First-principles data

Within r2SCAN meta-GGA, an O vacancy holding one H (charge +1) in amorphous In-Zn oxide (In:Zn = 1:3) (remark: not checked against measurements; a learned potential made the glass; with the core hole its sign may differ; some sites aren't minima in HSE06; some sites include a lasting rearrangement of the glass) is found to have a scatter (1σ) of the initial-state O 1s binding-energy shift among 21 sites, each averaged over the O within 4 Å of the defect, relative to the same atoms without it of 0.05 eV.